Computed values

When rhombohedral Sr₃(BO₃)₂ (strontium orthoborate) [R3̄c] is calculated with Boltzmann equation in r2SCAN, the off-diagonal fraction κ_OD/κ_L at 300 K (BTE, r2SCAN) is 37.29 %, the lattice thermal conductivity anisotropy ratio κ_max/κ_min at 300 K (BTE, r2SCAN) is 1.03, the κ_lat along the lowest-conductivity axis (T = 300 K, BTE, r²SCAN) is 1.27 W/(m K), the mean phonon Γ/ω (r2SCAN, 300 K) is 4.5 % and the Tr(κ_L)/3 at 300 K from DFT (r2SCAN) and the Boltzmann transport equation is 1.29 W/(m K).

We ran HSE06 on tetragonal Ag1 Ga1 S4 Zn2 [I4̄2m] and found that its calculated bandgap is 2.6 eV.

We ran r2SCAN with the coupling to phonons on tetragonal In1 Se4 Y8 [I4/m] and found that its electronic heat capacity coefficient calculated with r2SCAN, after any correction for spin-orbit interaction is 19.60 mJ/(mol K²).

We ran Boltzmann equation in r2SCAN+rVV10 on CuPS [Pnma] and found that its off-diagonal fraction κ_OD/κ_L at 300 K (BTE, r2SCAN) is 1.00 % and its mean phonon Γ/ω at 300 K (r2SCAN BTE) is 1.70 %.

When the monoclinic C5 Ti2 V3 (312̄) surface [C2/m] is calculated with r2SCAN, the surface energy per unit area is 1.4 J/m^2.

We ran HSE06 on orthorhombic Ba1 Cu1 S3 Sc1 [Cmcm] and found that its formation energy from the elements is -1.8 eV per atom.

We ran strained cells' levels (r2SCAN, without spin-orbit coupling) on Tl2Cu2HfS4 [C2/m] and found that its valence-band deformation potential is 1.6 eV.

When orthorhombic O7 Sr1 V3 [Pmmn] is calculated with r2SCAN+DMFT at 600 K with no U on the anions, the threshold energy hν for an absorption coefficient of 5 per μm (insulator, DMFT) is 2.0 eV, the fraction of incident solar energy absorbed by the 200 nm insulating layer in DMFT is 38 %, the DMFT-calculated linear absorption coefficient for 633 nm light is 4.8 per μm, the DMFT-calculated reflectivity R at λ = 633 nm is 14 % and the calculated paramagnetic bandgap E_g in the dynamical mean-field theory optics calculation is 1.4 eV.

We ran r2SCAN+rVV10 on the (102) surface of CaCdZn2Se4 [I-42m] and found that its ionization potential (IP) is 5.7 eV.

When Zr3AlC4 [Pm-3m] is calculated with r2SCAN, for the best-conducting or the mean polarisation (remark: above a zero of ε1 at 1.92 eV that is too damped to count), the lowest plasmon energy (best-conducting or mean polarization) is 18.79 eV.

When monoclinic Ge1 Pd1 Sc2 [P2₁/m] is calculated with r2SCAN, the crystal density is 5.81 g/cc, the energy above the convex hull of competing phases is 13 meV per atom and the electronic density of states at the Fermi level N(E_F) is 0.17 per eV per atom.

When monoclinic Cu2 Gd1 O4 [C2/c] is calculated with HSE06, the MFP below which phonons contribute 50% of κ_lat at 300 K (HSE06, BTE) is 95.2 nm and the fraction of the scattering of heat-carrying phonons arising from four-phonon (4ph) processes in an HSE06 Boltzmann transport calculation at 300 K is 2.7 %.